First-principles data

AgIn3As2S2 in P-4m2 was studied in r2SCAN+rVV10, where its electron density of states mass equals 0.041 m_e, its effective density of conduction states at 300 K equals 2.1e+17 per cm³, its distance to the next conduction band equals 1.72 eV, its hole mass equals 0.62 m_e, its hole density of states mass equals 1.3 m_e and its effective density of valence states at 300 K equals 3.7e+19 per cm³.

Within r2SCAN+rVV10, KUH2Br8 in P-1, no. 2 is found to have an electron density of states mass of 21 m_e, an effective density of conduction states at 300 K of 2.4e+21 per cm³, a distance to the next conduction band of its spin of 0.00 eV, a hole density of states mass of 22 m_e, an effective density of valence states at 300 K of 2.5e+21 per cm³ and a distance to the next valence band of its spin of 0.40 eV.

Within r2SCAN+rVV10, ReSbO2F8 in P2_1/c, no. 14 is found to have an electron density of states mass of 24 m_e, an effective density of conduction states at 300 K of 3e+21 per cm³, a distance to the next conduction band of 0.00 eV, a hole mass of 12 m_e, a hole density of states mass of 13 m_e and an effective density of valence states at 300 K of 1.2e+21 per cm³.

Within r2SCAN+U+rVV10, RbCaCoCl5 in C2/c is found to have an electron density of states mass of 7.6 m_e, an effective density of conduction states at 300 K of 5.2e+20 per cm³, a distance to the next conduction band of its spin of 0.00 eV, a distance to the conduction bottom of the other spin of 1.57 eV, a hole mass of 12 m_e and a hole density of states mass of 9.7 m_e.

Within r2SCAN+U+rVV10, V(BF4)2 in C2/m is found to have an electron density of states mass of 28 m_e, an effective density of conduction states at 300 K of 3.8e+21 per cm³, a distance to the next conduction band of its spin of 0.13 eV, a distance to the conduction bottom of the other spin of 0.93 eV, a hole mass of 49 m_e and a hole density of states mass of 15 m_e.

KAuPaTe3 in Cmcm, no. 63 was studied in r2SCAN+rVV10, where its electron density of states mass equals 9.0 m_e, its effective density of conduction states at 300 K equals 6.8e+20 per cm³, its distance to the next conduction band of its spin equals 0.00 eV, its hole density of states mass equals 24 m_e, its effective density of valence states at 300 K equals 2.9e+21 per cm³ and its distance to the next valence band of its spin equals 0.00 eV.

Within r2SCAN+U, RaFe2(PO4)2 in P-1, no. 2 is found to have an electron density of states mass of 15 m_e, an effective density of conduction states at 300 K of 1.4e+21 per cm³, a distance to the next conduction band of its spin of 0.05 eV, a hole mass of 6.3 m_e, a hole density of states mass of 9.0 m_e and an effective density of valence states at 300 K of 6.7e+20 per cm³.

LiBaF4 in P-1 was studied in r2SCAN meta-GGA, where its electron density of states mass equals 8.2 m_e, its effective density of conduction states at 300 K equals 5.9e+20 per cm³, its distance to the next conduction band of its spin equals 0.07 eV, its hole mass equals 16 m_e, its hole density of states mass equals 17 m_e and its effective density of valence states at 300 K equals 1.8e+21 per cm³.

Within r2SCAN meta-GGA, BaLaCuS3 in Pnma is found to have an electron density of states mass of 1.1 m_e, an effective density of conduction states at 300 K of 2.8e+19 per cm³, a distance to the next conduction band of 0.21 eV, a hole mass of 2.0 m_e, a hole density of states mass of 1.7 m_e and an effective density of valence states at 300 K of 5.5e+19 per cm³.

Within r2SCAN meta-GGA, Ca6N3I2Cl in P-3m1 is found to have an electron density of states mass of 1.5 m_e, an effective density of conduction states at 300 K of 4.5e+19 per cm³, a distance to the next conduction band of 0.07 eV, a hole mass of 3.7 m_e, a hole density of states mass of 4.3 m_e and an effective density of valence states at 300 K of 2.3e+20 per cm³.

Within r2SCAN+rVV10, Li2Ca3Br8 in Cmce, no. 64 is found to have an electron density of states mass of 1.6 m_e, an effective density of conduction states at 300 K of 5.2e+19 per cm³, a distance to the next conduction band of 0.00 eV, a hole mass of 2.1 m_e, a hole density of states mass of 4.6 m_e and an effective density of valence states at 300 K of 2.5e+20 per cm³.

Within r2SCAN meta-GGA, clinopyroxene CaZnGe2O6 in C2/c, no. 15 is found to have an electron density of states mass of 0.36 m_e, an effective density of conduction states at 300 K of 5.4e+18 per cm³, a distance to the next conduction band of 2.24 eV, a hole mass of 4.6 m_e, a hole density of states mass of 8.4 m_e and an effective density of valence states at 300 K of 6.1e+20 per cm³.